| formula | system | functional | remark | Bader charge on Mo in the ground state [e] | net Bader charge of the core-ionized molybdenum atom, core-hole charge included [e] | range of initial-state Mo 3d5/2 core-level shifts among like atoms (max − min) [eV] |
|---|---|---|---|---|---|---|
| uncovered (110) face of molybdenum | surface Mo atom (bonded to H and 10 Mo, and to C of the adsorbate; level with the adsorbate-free surface's top heavy atom; one of 2 alike) beside the adsorbed product of the step C5H5* → C5H4* + H* (earlier: Cp is adsorbed alone), at a coverage of 0.89/nm² | r2SCAN on r2SCAN+rVV10 geometries | the product may have lower forms | 0.10 | -0.34 | 0.27 |